At the RPBE//rev-vdW-DF2 level, MoOCl4 adsorbed on B-precovered Mo(110) with 23.2 B atoms per nm² (slab area 1.12 × 10⁻¹⁴ cm² per cell) (remark: the same calculation in rev-vdW-DF2 missed its lab check on clean surfaces; an adsorbed state may be short-lived; it may split as it lands; it binds differently on the clean surface) shows a ΔΔE_ads vs. clean surface (positive = weaker binding) of 3.20 eV.
At the optB88-vdW//rev-vdW-DF2 level, HCOO on Ru(0001) in the presence of preadsorbed EtCp (1.3 ligands/nm²) (slab area 1.59 × 10⁻¹⁴ cm² per cell) (remark: the same calculation in rev-vdW-DF2 missed its lab check on clean surfaces; the clean surface's cell may differ in width) shows a ΔΔE_ads vs. clean surface (positive = weaker binding) of -0.10 eV.